Simulation summary

[r2SCAN with HSE06 band edges] orthorhombic magnesium germanium nitride (#33), V_N defect, site 4a at 0.1 0.14 0.41: triple donor level (+3/+2) above Ev = 0.42 eV, triple donor level (+3/+2) below Ec = 3.72 eV, double donor level (+2/+1) above Ev = 0.52 eV, double donor level (+2/+1) below Ec = 3.62 eV, donor level (+1/0) above Ev = 2.77 eV, donor ionization energy (+1/0) = 1.38 eV
[r2SCAN with HSE06 band edges] MgGa2SiN4 (I-42m), P on Si's site: donor level (+1/0) above Ev = 4.15 eV, donor ionization energy (+1/0) = 0.05 eV